formula  space group  system  functional  remark  result
adsorbed Si atom on Si/Ta-terminated Ta₂Si(110) (CuAl₂ structure)  -  ideal cut, lowest-energy termination  r2SCAN + transition-state theory with r2SCAN vibrations  this method missed its lab check on pure metals' adatoms; this ideal face wouldn't be stable in equilibrium  base-10 logarithm of the defect diffusion coefficient (cm²/s) across [001] at 300 °C -11.1
reaction Ni(dmap)2* → Ni(CH3N(CH3)CH2C(CH3)O)(dmap)* + H* on Si-terminated NiSi2(111)  -  dmap: 1-dimethylamino-2-propoxide  RPBE//rev-vdW-DF2  only an estimate, as no saddle converged  E_TS − E_IS, with the adsorbed reactant as initial state 0.69 eV; E_a,app (from the gas-phase reactant) 0.75 eV
fluorite-type PtSn₂  -  r2SCAN structure  r2SCAN  -  ρλ at constant λ 14.6 ×10⁻¹⁶ Ω m²
the gas-phase reaction TeMe(NCO) → TeMe + NCO  -  -  a collision-limit estimate on r2SCAN-D4//PBE0-D3(BJ)  not checked against measurements; spin-orbit coupling is treated only roughly  log10 k_∞ (s⁻¹), upper bound, 200 °C -9.1; log10 k_∞ (s⁻¹), upper bound, 300 °C -4.4; log10 k_∞ (s⁻¹), upper bound, 400 °C -1.2
MnP-type nickel monosilicide  Pnma  substitutional P impurity at the Ni site (PNi)  RPBE  not checked against measurements  lowest eigenvalue of the elastic dipole tensor (positive for lattice expansion) 1.1 eV; median of the three elastic dipole tensor eigenvalues (positive when the crystal tends to expand) 11.4 eV; highest principal component of the elastic dipole tensor, P_max (positive for expansion of the host) 12.4 eV
hafnium disilicide (HfSi₂)  Cmcm  Hf-site vacancy (VHf)  r2SCAN  not checked against measurements; a lower path may exist  pressure derivative of the migration enthalpy, ∂H_m/∂p, for hops along c 18.1 Å3; Vineyard attempt frequency along c 33 THz; magnitude of the imaginary frequency at the saddle point along c 1.3 THz
a shorted capacitor of wurtzite Al0.67Sc0.33N (0001) between Pt(111) electrodes  -  12 cation planes thick, ordered alloy with zigzag chains of the rarer cation, fcc Pt strained to fit the film, abrupt single-domain model  RPBE on r2SCAN+rVV10 geometries  the same calculation in HSE06 missed its lab check  n-type Schottky barrier with polarisation pointing away from the interface 1.65 eV; n-type SBH (polarization into the interface) 1.95 eV; hole Schottky barrier height with polarization pointing away from the interface 1.33 eV; E_F − E_V at the interface that the polarisation points towards 1.03 eV
ZnInGaO4  R3m  interstitial Fe, ordered model, charge +3, 5 unpaired electrons, no free-carrier scattering, 1e20 defects/cm³, averaged over directions  r2SCAN + T-matrix and Boltzmann transport  this method missed its lab check on dopants that give free carriers; the defect's scattering is probably a little low; leaves out scattering by the defect's spin or reorientation; the real, disordered material conducts heat much less well; probably a little high, from the phonon mesh  reduction in lattice thermal conductivity at room temperature 33 %; increase in thermal resistivity at room temperature 20 m K/kW
dicopper antimonide (Cu₂Sb)  P4/nmm  averaged over orientations, single crystal with fully diffuse surfaces  r2SCAN + a Boltzmann size-effect model  not checked against measurements; its bulk resistivity comes from a calculation that missed its lab check  resistivity of a 5 nm wide square wire at 295 K 32.6 micro-ohm cm; resistivity of a 10 nm wide square wire at 295 K 20.9 micro-ohm cm; resistivity of a 20 nm wide square wire at 295 K 15.0 micro-ohm cm; resistivity of a 50 nm wide square wire at 295 K 11.5 micro-ohm cm
amorphous In-Zn oxide (In:Zn = 1:1)  -  O atom (bonded to 2 In and 1 Zn at 2.01 to 2.24 Å), defect-free, quenched sample 2  r2SCAN with semicore states  such values missed their lab check; a learned potential made the glass; the sign means little, as η is near 1  electric quadrupole coupling constant C_Q of the O-17 nucleus 3.31 MHz
Cl2 adsorbed on bare Al(111)  -  coverage 0.91 per nm², reacted: split into 2 × Cl (on Al), 1 Cl-Cl bond opened  r2SCAN+rVV10  -  adsorbate-induced work function change 0.86 eV
bare anatase TiO2(101)  -  ordered monolayer of the carboxylic acid C5H10O2 (R-COOH → RCOO* + H*, R = butyl, H* on a surface anion)  BEEF-vdW on rev-vdW-DF2 geometries  not checked against measurements; a small difference, which magnifies errors; at one density or more, protons moved, so the layer isn't quite the equation's product  energy change per molecule added on taking the packing density from 3.45 to 5.17 per nm² (negative if energy is released) -1.1 eV
alpha-Al2O3  R-3c  interstitial Al, charge +2, spin 1/2, about C3 symmetry, nucleus: O with 4 Al at 1.77 to 2.11 Å, 1.77 Å from the atom with the most spin, mean of 3 alike  HSE06  this charge is never the stable one  ¹⁷O HFC principal value A_ii (lowest in magnitude) -13.8 MHz; ¹⁷O HFC principal value A_ii (second largest in magnitude) -13.9 MHz; oxygen-17 hyperfine interaction tensor eigenvalue farthest from zero -21.1 MHz; core contribution to the ¹⁷O Fermi contact term 1.34 MHz
α-cristobalite SiO₂(101) terminated by 4.9 non-geminal single silanol groups per nm²  -  reaction O-SiMe3* + AlMe2(OiPr) → O-AlMe(OiPr)* + SiMe4 (inhibitor's displacement; following O-H* + SiMe3(NMe2) → O-SiMe3* + HNMe2; the grafted Si is bonded to one O of the surface), 1.63 nm² cell  r2SCAN+rVV10  -  new Al-O bond length in the product 1.71 Å
reaction of H₃PO₄ with the hafnium silicate model compound HfF₃-OSi(OH)₃ to break the Hf–O bond under aqueous conditions  -  3 further explicit waters, etchant at 1 mol/L, a path on which the metal first binds the new group  B3LYP-D4/C-PCM  this method missed its lab check; rough, as its top isn't a saddle; the metal has fewer neighbors than in many solids, so may react far more easily than its film; the metal may hold too few waters; ωB97M-V's barriers on metals are below measured ones; forms with a further bridge, which can be much lower, were left out  Gibbs free energy rise ΔG (25 °C, between the two barrier-defining points of ωB97M-V) 58.5 kJ mol⁻¹
amorphous In₂O₃ (a-In₂O₃)  -  In atom (neighbours O at 2.14, 2.14, 2.15, 2.20, 2.24 and 2.41 Å; nearest metal In at 3.34 Å), defect-free, quenched sample 4  LAK ΔSCF on r2SCAN geometries  not checked against measurements; a learned potential made the glass  core-electron binding energy shift ΔCEBE of In 3d from the In mean in the defect-free film -0.14 eV
gas-phase reaction WOF4 → WF4 + O  -  -  CCSD(T)//PBE0-D3(BJ)  not checked against measurements  Δ_rH(298 K) 689.7 kJ mol⁻¹
cobalt disilicide (CoSi₂)  -  (111) facet, fluorite structure, unreconstructed, terrace ending in a whole Si-Co-Si layer  RPBE on rescaled PBEsol geometries  not checked against measurements  E_vac − E_F 4.99 eV
CO adsorbed on Si(111), with one Cl on each top Si atom  -  coverage 0.87 per nm², intact  r2SCAN+rVV10  -  Bader net charge on the adsorbed molecule or its fragments 0.00 e; vacuum level shift ΔE_vac due to adsorption 0.00 eV
the gas-phase protolysis SiH2Cl2 + H2O2 → SiH2ClOOH + HCl  -  -  transition-state theory with Eckart tunneling on r2SCAN-D4//ωB97X-D3(BJ)  the same calculation in ωB97M-V missed its lab check on rates; part of the path wasn't followed, so the barrier may be higher  base-10 logarithm of the limiting high-pressure rate constant k_∞ in cm³ molecule⁻¹ s⁻¹ at 100 °C -21.8; base-10 logarithm of the limiting high-pressure rate constant k_∞ in cm³ molecule⁻¹ s⁻¹ at 200 °C -20.1; base-10 logarithm of the limiting high-pressure rate constant k_∞ in cm³ molecule⁻¹ s⁻¹ at 300 °C -19.0; base-10 logarithm of the limiting high-pressure rate constant k_∞ in cm³ molecule⁻¹ s⁻¹ at 400 °C -18.2
SiMe3(NHSiMe3) adsorbed on Si0.5Ge0.5(100)-(2×1), with one H on each dimer atom  -  coverage 0.82 per nm², intact  rev-vdW-DF2//r2SCAN+rVV10  not checked against measurements; one random arrangement of the alloy  adsorption energy E_ads (negative = exothermic) -0.49 eV
zinc-blende aluminum antimonide  -  substitutional Cl impurity at the Sb site (ClSb)  r2SCAN+rVV10 with HSE06 band edges  a charge may not be stable  lowest stable charge state -2 e
copper dialuminide (CuAl₂)  I4/mcm  free-standing wire, 0.83 nm across and running along [001],, 18 atoms per repeat, as Al12Cu6  r2SCAN  -  mean relative bond-length change Δd/d_0 on relaxing the ideal bulk-truncated structure -1.0 %; largest center-to-center distance between atoms across the nanowire 7.1 Å
amorphous Ga-Zn oxide (Ga:Zn = 1:5)  -  O atom (neighbours Ga at 1.85 Å (which has 4 O), Zn at 1.91 Å (4 O), Zn at 1.93 Å (4 O)), defect-free, quenched sample 2  LAK ΔSCF on r2SCAN geometries  not checked against measurements; a learned potential made the glass  core-electron binding energy shift ΔCEBE of O 1s from the O mean in the defect-free film -0.10 eV